Computed values

| crystal | space group | theory | density of states within about 0.2 eV of the Fermi energy [states/eV per atom] | ⟨v_F⟩ [10⁵ m/s] | spin polarisation of the electronic states near the Fermi level [%] | maximum local spin moment [μB] |
|---|---|---|---|---|---|---|
| Ca2CoAg | P4/mmm | LAK | 0.645 | 2.557 | -64.67 | 1.658 |